Computed values

At the PET-OMAD-S (machine-learned potential) level, Cd2SSe (space group P-4m2) (+3% biaxial strain in the (110) plane) shows an energy relative to the unstrained cell of 5.943 meV/atom and a mean in-plane stress, positive in tension of 1.251 GPa. At the HSE06 level, Nb6TaZn (space group I4/mmm) shows a formation energy of 0.1 eV/atom.